Computed values

According to PBE+D3, the (110) face of chalcopyrite AgGaS<sub>2</sub> [I-42d, tetragonal] (film 6.1 angstroms in thickness) has a valence band maximum below the vacuum level of 5.96 eV. According to LDA, the (110) face of ZB InP (film 10.5 angstroms in thickness) has a valence band maximum below the vacuum level of 5.45 eV. Experiment gives it an ionisation energy of 5.68 eV (single crystal, (110) face, photoelectric threshold). At the PW91 level, the (11-20) surface of α-GeTe [R3m] (6.2 Å film) shows a valence band maximum below the vacuum level of 4.80 eV. At the LDA level, a sheet of Bi2Te3 [R-3m] (1 layer) shows a valence band maximum below the vacuum level of 5.52 eV. Experiment gives Bi2Te3 (R-3m) an ionisation energy of 5.3 eV (photoemission threshold).